LDA predicts that orthorhombic WTiO4 [Cmmm] (+2% biaxial strain in the (010) plane, other dimensions held) has a density of states within about 0.2 eV of the Fermi level of 0.682 states/eV per atom.
LDA predicts that trigonal ZrTiN2 [P3m1] has a density of states within about 0.4 eV of the Fermi level of 0.366 states/eV per atom.